DFT results

r2SCAN on HSE06 geometries gives Al on Ga's site next to Be on Ga's site in wurtzite GaN (P63mc) (charge 0, spin 1/2, about Cs symmetry, nucleus: Ga with 4 N at 1.94 to 1.95 Å, 4.36 Å from the atom with the most spin, mean of 2 alike) (remark: the isotropic part lacks core polarization; in a test radical the isotropic part was over 25% off the all-electron value) an isotropic ⁶⁹Ga hyperfine coupling a of -8.24 MHz and an axial ⁶⁹Ga hyperfine coupling b (A∥ = a + 2b) of 0.84 MHz.